DFT results

At the DD-PBE0 on r2SCAN+rVV10 geometries level, Ca-substituted perovskite SrZrO₃ (6 Ca on Sr sites per 8 formula units) (one quasi-random cell, stress-free, space group P21/m) (remark: not checked against measurements) shows a calculated band-gap energy of 6.03 eV.
According to HSE06 on r2SCAN+rVV10 geometries, wurtzite ZnO alloyed with Li and In at 4.17% and 4.17% of the cation sites, respectively (stress-free, one quasi-random Zn44Li2In2O48 cell, uniform polarization reversal through the layered hexagonal structure) has a calculated band-gap energy (at the transition state) of 2.49 eV.
According to r2SCAN+rVV10, the 180° domain wall on (10-10) in R3c LiTaO3 (the X wall, at +3% biaxial strain across the polar axis) (remark: not checked against measurements) has a calculated band-gap energy (of a single domain, on the supercell's k-mesh) of 4.27 eV, a calculated band-gap energy (with the walls, on the supercell's k-mesh) of 3.84 eV, a VBM shift relative to a single domain of 0.07 eV and a change in conduction band minimum from the single-domain value of -0.35 eV.
At the DD-PBE0 on r2SCAN+rVV10 geometries level, Ba-substituted perovskite SrTiO₃ (5 Ba on Sr sites per 8 formula units) (one quasi-random cell, stress-free, space group Cm) (remark: not checked against measurements) shows a calculated band-gap energy of 3.66 eV.
At the HSE06 on r2SCAN+rVV10 geometries level, ilmenite-type SrHfO3 (stress-free, space group R-3) (remark: not checked against measurements; the ilmenite-type cell's phonons weren't tested) shows a calculated band-gap energy of 6.26 eV.
At the G0W0@PBEsol on r2SCAN+rVV10 geometries level, KNbO₃ perovskite ((001) film at -1% biaxial strain, space group Cm) (remark: not checked against measurements; functionals give different space groups) shows a calculated band-gap energy of 3.45 eV.
At the GGA-PBEsol level, monoclinic (P21/c) Hf₀.₅Zr₀.₅O₂ with Y on 3.12% and Sc on 3.12% of cation sites and compensating vacancies on 1.56% of O sites (stress-free, one quasi-random Hf15Zr15YScO63 cell) (remark: not checked against measurements) shows a calculated band-gap energy (counting any defect levels) of 3.58 eV.
According to r²SCAN, wurtzite AlN with Ca on 4.17% of the cation sites and Zr on 4.17% of the cation sites (stress-free, one quasi-random Al44Ca2Zr2N48 cell) (remark: the same calculation in HSE06 missed its lab check) has a calculated band-gap energy (counting any defect levels) of 3.85 eV.
At the HSE level, monoclinic Hf₀.₅Zr₀.₅O₂ (P21/c) with Y on 6.25% of its metal sites, 1.56% of its O sites vacant as charge compensation and an extra 1.56% vacant without it (stress-free, one quasi-random Hf15Zr15Y2O62 cell) (remark: not checked against measurements; only r2SCAN+rVV10 found the lowest electronic state) shows a calculated band-gap energy (counting any defect levels) of 1.58 eV.
At the HSE06 on r2SCAN+rVV10 geometries level, Mg-doped wurtzite ZnO with Mg on 33.3% of cation sites ((0001) film at -1% biaxial strain, one quasi-random Zn32Mg16O48 cell, lowest unconstrained path found for polarization reversal in 48 formula units) shows a calculated band-gap energy (at the transition state) of 3.32 eV.
According to HSE06 on r2SCAN+rVV10 geometries, the Ruddlesden–Popper (RP) compound Ba₂ZrO₄ ((001) film at -2% biaxial strain, space group I4/mmm) (remark: not checked against measurements) has a calculated band-gap energy of 4.80 eV.
At the HSE06 on r2SCAN+rVV10 geometries level, wurtzite AlN alloyed with Ca and Hf at 8.33% and 8.33% of the cation sites, respectively (stress-free, one quasi-random Al40Ca4Hf4N48 cell, uniform polarization reversal through the layered hexagonal structure) shows a calculated band-gap energy (at the transition state) of 3.25 eV.
According to GGA-PBEsol, HfO₂:Ce in the polar orthorhombic phase at 6.25% cation substitution, the dopants filling adjacent (010) cation planes in turn (stress-free, Hf30Ce2O64 cell) (remark: not checked against measurements) has a calculated band-gap energy (counting any defect levels) of 2.13 eV.
According to HSE06 on r2SCAN+rVV10 geometries, wurtzite AlN alloyed with Ca and Hf at 16.7% and 16.7% of the cation sites, respectively ((0001) film at -1% biaxial strain, one quasi-random Al32Ca8Hf8N48 cell) (remark: this method missed its lab check) has a calculated band-gap energy (counting any defect levels) of 2.95 eV.
According to r²SCAN, monoclinic Hf₀.₅Zr₀.₅O₂, space group P21/c, with Ce substituted on 6.25% of the cation sublattice (clamped to the polar phase's (001) plane at +1% biaxial strain, in its own lowest orientation, one quasi-random Hf15Zr15Ce2O64 cell) (remark: not checked against measurements) has a calculated band-gap energy (counting any defect levels) of 2.43 eV.
According to HSE06 on r2SCAN+rVV10 geometries, polar orthorhombic ZrO₂ with Sn substituting for 3.12% of the cations (stress-free, one quasi-random Zr31SnO64 cell, uniform polarization reversal through the tetragonal structure) has a calculated band-gap energy (at the transition state) of 5.59 eV.